Simulation summary

- ScHfPt4Al2 in P-6m2, titanium substitutional on hafnium (Ti_Hf), 1 of 4 replaced: DFT (PBEsol) substitutional energy 0.79 eV
- VP4 in C2/c: PET-OMAD-S (machine-learned potential) formation energy from the elements -0.43 eV/atom
- AuInTe2 in Pccm: DFT-LDA average electron effective mass 0.37 mₑ
- LaBi3In4O12 in Pm: MACE-MPA-0 (machine-learned potential) formation energy from the elements -1.82 eV/atom
- Ti2PtSi2 in P4/mbm: DFT (PBEsol) formation energy from the elements -0.97 eV/atom
- SiO2 in P1, niobium substitutional on silicon (Nb_Si) (site 2 of 4), doped with 25% niobium: DD-RSH-CAM theoretical HOMO-LUMO gap 6.608 eV, total magnetic moment per cell 1 μ_B
- RbScCr2O8 in C2/m, fluorine substitutional on oxygen (F_O) (site 1 of 3), 1 of 24 replaced: HSE06 hybrid DFT substitutional energy -1.34 eV
- CsKCd2P2 in P-3m1, (11-20) surface, 8.8 Å thick: r2SCAN meta-GGA theoretical band gap E_g 1.31 eV